At the hybrid DFT (HSE06) level, La on Hf's site next to a vacancy of O in HfSiO4 (I41/amd) (charge -2, spin 1/2, about Cs symmetry, nucleus: Si with 3 O at 1.70 to 1.72 Å, 2.99 Å from the atom with the most spin) (remark: the isotropic part lacks core polarization) shows a weakest principal silicon-29 hyperfine coupling of -62.9 MHz, a ²⁹Si A-tensor principal component of second-largest magnitude of -73.6 MHz and a largest-magnitude principal value of the ²⁹Si hyperfine tensor of -104 MHz. According to hybrid DFT (HSE06), a Si–O defect pair (Si_N–O_N) in β-Si₃N₄ (P6₃/m, hexagonal) (charge -1, spin 1/2, on the N site with 3 Si at a mean 1.74 Å and the N site with 3 Si at a mean 1.74 Å, about C1 symmetry, nucleus: Si with 1 O at 1.66 Å, 2 N at 1.73 to 1.75 Å and 1 Si at 2.17 Å, 3.22 Å from the atom with the most spin) (remark: the isotropic part lacks core polarization) has a weakest principal silicon-29 hyperfine coupling of -24.6 MHz, a ²⁹Si A-tensor principal component of second-largest magnitude of -26.2 MHz and a largest-magnitude principal value of the ²⁹Si hyperfine tensor of -36.2 MHz. According to hybrid DFT (HSE06), a N–S defect pair (Nᵢ–S_C) in 4H-SiC (4H polytype, charge 0, spin 1/2, on the hexagonal site of C, about C1 symmetry, nucleus: Si with 4 C at 1.88 to 1.89 Å and 1 Si at 2.63 Å, 2.63 Å from the atom with the most spin) (remark: this charge is never the stable one; the isotropic part lacks core polarization) has a weakest principal silicon-29 hyperfine coupling of 0.13 MHz, a ²⁹Si A-tensor principal component of second-largest magnitude of 7.10 MHz and a largest-magnitude principal value of the ²⁹Si hyperfine tensor of 7.36 MHz.